Q: What does HSE06 on r²SCAN geometries give for a Zn atom (bonded to 5 O; 3.78 Å from the defect) at an O vacancy (charge 0; the missing O was bonded to 3 In and 1 Ga; nearest metals Ga at 1.8 Å, In at 2.0 Å, In at 2.3 Å, In at 2.6 Å and Ga at 3.6 Å) in am-InGaZnO4 (remark: such values missed their lab check; a learned potential made the glass; it may ionize in a larger cell; the sign means little, as η is near 1)?
A: The C_Q(⁶⁷Zn) is -14.2 MHz.

Q: What does DFT (r2SCAN) give for a Zn atom (bonded to 4 O; to 5 O without the defect; 2.67 Å from the defect) at an O vacancy (charge +2; the missing O was bonded to 2 In and 1 Zn; nearest metals In at 2.1 Å, In at 2.4 Å, Zn at 2.7 Å, Ga at 3.1 Å and Zn at 3.4 Å) in amorphous In-Ga-Zn oxide (In:Ga:Zn = 2:1:2) (remark: such values missed their lab check; a learned potential made the glass)?
A: The C_Q(⁶⁷Zn) is 12.8 MHz and the quadrupole asymmetry parameter η is 0.62.

Q: What does r²SCAN with semicore states give for a Zn atom (bonded to 4 O at 1.94 to 2.03 Å) in amorphous Ga-Zn oxide (Ga:Zn = 2:1) (defect-free, quenched sample 2) (remark: such values missed their lab check; a learned potential made the glass)?
A: The C_Q(⁶⁷Zn) is 29.4 MHz.

Q: What does HSE06 on r²SCAN geometries give for a Zn atom (neighbours O at 1.92, 2.01 and 2.13 Å; H at 1.59 Å; nearest metal Zn at 2.86 Å; 1.59 Å from the defect) at interstitial H (charge -1; as H on metal; nearest metals Zn at 1.6 Å, Zn at 1.7 Å, In at 2.9 Å, In at 3.1 Å and Zn at 3.3 Å) in amorphous In-Ga-Zn oxide (In:Ga:Zn = 2:1:3) (remark: such values missed their lab check; a learned potential made the glass; usually not the lowest form at this charge)?
A: The C_Q(⁶⁷Zn) is 26.2 MHz and the quadrupole asymmetry parameter η is 0.80.

Task: estimate the DFT (r2SCAN) result for a Zn atom (bonded to 4 O; 2.83 Å from the defect) at an O vacancy holding one H (charge +1; as H on metal; the missing O was bonded to 3 In; nearest metals In at 2.0 Å, In at 2.5 Å, Zn at 2.8 Å, In at 2.9 Å and In at 3.3 Å) in amorphous InGaZnO_x (In/Ga/Zn molar ratio 4/2/3) (remark: such values missed their lab check; a learned potential made the glass).
Answer: C_Q(⁶⁷Zn) -20.0 MHz and quadrupole asymmetry parameter η 0.79

Task: estimate the HSE06 on r²SCAN geometries result for a Zn atom (bonded to 4 O; to 5 O without the defect; 3.54 Å from the defect) at an O vacancy (charge 0; the missing O was bonded to 2 In and 1 Ga; nearest metals In at 1.5 Å, In at 1.6 Å, Ga at 2.9 Å, Ga at 3.1 Å and In at 3.4 Å) in amorphous InGaZnO_x (In/Ga/Zn molar ratio 3/1/2) (remark: such values missed their lab check; a learned potential made the glass; it may ionize in a larger cell; includes a lasting rearrangement of the glass).
Answer: C_Q(⁶⁷Zn) -23.9 MHz

Task: estimate the DFT (r2SCAN) result for a Zn atom (bonded to 4 O at 1.89 to 2.05 Å) (the higher in coupling of 2 such) in amorphous ternary oxide containing gallium and zinc in a mole ratio of 1 to 2 (quenched sample no. 1, free of defects) (remark: such values missed their lab check; a learned potential made the glass; the sign means little, as η is near 1).
Answer: C_Q(⁶⁷Zn) 26.6 MHz and quadrupole asymmetry parameter η 0.99

Task: estimate the HSE06 on r²SCAN geometries result for a Zn atom (bonded to 5 O at 1.95 to 2.24 Å) in amorphous ternary oxide containing indium and zinc in a mole ratio of 1 to 5 (quenched sample no. 2, free of defects) (remark: such values missed their lab check; a learned potential made the glass).
Answer: C_Q(⁶⁷Zn) -18.8 MHz

Q: What does LAK on r²SCAN geometries give for a Zn atom (bonded to 4 O; 3.97 Å from the defect) at an O vacancy holding one H (charge -1; as H on metal; the missing O was bonded to 2 In and 2 Zn; nearest metals Zn at 1.8 Å, In at 2.0 Å, Zn at 2.3 Å, In at 2.7 Å and In at 3.7 Å) in amorphous InGaZnO_x (In/Ga/Zn molar ratio 5/1/6) (remark: such values missed their lab check; a learned potential made the glass; it may ionize in a larger cell; metals trap two of the electrons, and in HSE06 such forms are almost never as stable as charge +1)?
A: The C_Q(⁶⁷Zn) is -22.9 MHz.

Task: estimate the LAK on r²SCAN geometries result for a Zn atom (bonded to 4 O at 1.88 to 2.09 Å) in amorphous ternary oxide containing gallium and zinc in a mole ratio of 1 to 5 (quenched sample no. 1, free of defects) (remark: such values missed their lab check; a learned potential made the glass).
Answer: C_Q(⁶⁷Zn) -24.9 MHz

Task: estimate the LAK on r²SCAN geometries result for a Zn atom (bonded to 3 O; to 4 O without the defect; 2.54 Å from the defect) at an O vacancy holding one H (charge -1; as H on metal; the missing O was bonded to 1 Ga and 2 Zn; nearest metals Ga at 1.9 Å, Zn at 2.0 Å, Zn at 2.5 Å, Zn at 3.5 Å and Zn at 3.6 Å) in amorphous In-Ga-Zn oxide (In:Ga:Zn = 1:1:4) (remark: such values missed their lab check; a learned potential made the glass; metals trap two of the electrons, and in HSE06 such forms are almost never as stable as charge +1; includes a lasting rearrangement of the glass).
Answer: C_Q(⁶⁷Zn) 50.4 MHz

Q: What does DFT (r2SCAN) give for a Zn atom (bonded to 4 O at 1.92 to 2.07 Å) in amorphous InGaZnO_x (In/Ga/Zn molar ratio 1/3/2) (quenched sample no. 7, free of defects) (remark: such values missed their lab check; a learned potential made the glass)?
A: The C_Q(⁶⁷Zn) is 22.6 MHz and the quadrupole asymmetry parameter η is 0.78.

Task: estimate the HSE06 on r²SCAN geometries result for a Zn atom (neighbours O at 1.97, 2.03, 2.07 and 2.19 Å; H at 1.86 Å; nearest metal Zn at 2.96 Å; 1.79 Å from the defect) at an O vacancy holding one H (charge +1; as H on metal; the missing O was bonded to 2 In and 2 Zn; nearest metals Zn at 1.8 Å, In at 2.2 Å, Zn at 2.6 Å, In at 3.1 Å and Ga at 3.1 Å) in amorphous InGaZnO_x (In/Ga/Zn molar ratio 3/1/1) (remark: such values missed their lab check; a learned potential made the glass).
Answer: C_Q(⁶⁷Zn) 16.7 MHz and quadrupole asymmetry parameter η 0.71

Q: What does HSE06 on r²SCAN geometries give for a Zn atom (neighbours O at 1.90, 1.93 and 1.96 Å; nearest metal Zn at 2.83 Å; 2.27 Å from the defect) at an O vacancy (charge +2; the missing O was bonded to 1 In and 3 Zn; nearest metals Zn at 2.1 Å, In at 2.2 Å, Zn at 2.3 Å, Zn at 2.4 Å and In at 3.4 Å) in amorphous ternary oxide containing indium and zinc in a mole ratio of 1 to 3 (remark: such values missed their lab check; a learned potential made the glass; includes a lasting rearrangement of the glass)?
A: The C_Q(⁶⁷Zn) is 49.3 MHz and the quadrupole asymmetry parameter η is 0.20.

Task: estimate the DFT (r2SCAN) result for a Zn atom (bonded to 4 O at 1.91 to 2.10 Å) in amorphous InGaZnO_x (In/Ga/Zn molar ratio 1/1/2) (quenched sample no. 2, free of defects) (remark: such values missed their lab check; a learned potential made the glass).
Answer: C_Q(⁶⁷Zn) 37.1 MHz and quadrupole asymmetry parameter η 0.81

Task: estimate the LAK on r²SCAN geometries result for a Zn atom (bonded to 4 O; 3.89 Å from the defect) at an O vacancy (charge +2; the missing O was bonded to 2 Ga and 1 Zn; nearest metals Ga at 1.9 Å, Ga at 2.0 Å, Zn at 2.2 Å, Zn at 3.1 Å and Ga at 3.2 Å) in amorphous ternary oxide containing gallium and zinc in a mole ratio of 1 to 1 (remark: such values missed their lab check; a learned potential made the glass).
Answer: C_Q(⁶⁷Zn) 28.4 MHz

Task: estimate the DFT (r2SCAN) result for a Zn atom (bonded to 4 O; 3.35 Å from the defect) at an O vacancy holding one H (charge +1; as H on metal; the missing O was bonded to 1 In and 2 Ga; nearest metals Ga at 2.0 Å, In at 2.0 Å, Ga at 2.4 Å, Ga at 3.5 Å and Zn at 3.5 Å) in amorphous In-Ga-Zn oxide (In:Ga:Zn = 2:3:1) (remark: such values missed their lab check; a learned potential made the glass).
Answer: C_Q(⁶⁷Zn) -23.2 MHz and quadrupole asymmetry parameter η 0.49

Task: estimate the HSE06 on r²SCAN geometries result for a Zn atom (bonded to 4 O; 3.77 Å from the defect) at an O vacancy holding two H (charge 0; as two H on metals; the missing O was bonded to 4 In; nearest metals In at 2.3 Å, In at 2.6 Å, In at 2.6 Å, In at 2.8 Å and Zn at 3.0 Å) in amorphous ternary oxide containing indium and zinc in a mole ratio of 1 to 2 (remark: such values missed their lab check; a learned potential made the glass).
Answer: C_Q(⁶⁷Zn) -13.1 MHz

Q: What does HSE06 on r²SCAN geometries give for a Zn atom (bonded to 4 O; 2.43 Å from the defect) at interstitial H (charge -1; as a hydroxyl; nearest metals Zn at 2.4 Å, Zn at 2.4 Å, Zn at 2.6 Å, Ga at 2.7 Å and Ga at 2.8 Å) in amorphous In-Ga-Zn oxide (In:Ga:Zn = 1:3:6) (remark: such values missed their lab check; a learned potential made the glass; metals trap two of the electrons, and in HSE06 such forms are almost never as stable as charge +1; includes a lasting rearrangement of the glass)?
A: The C_Q(⁶⁷Zn) is 24.9 MHz.

Q: What does DFT (r2SCAN) give for a Zn atom (bonded to 4 O; 2.56 Å from the defect) at interstitial H (charge +1; as a hydroxyl; nearest metals Zn at 2.4 Å, Zn at 2.6 Å, In at 2.6 Å, In at 2.8 Å and In at 3.0 Å) in amorphous ternary oxide containing indium and zinc in a mole ratio of 1 to 1 (remark: such values missed their lab check; a learned potential made the glass; the sign means little, as η is near 1)?
A: The C_Q(⁶⁷Zn) is -28.9 MHz and the quadrupole asymmetry parameter η is 0.90.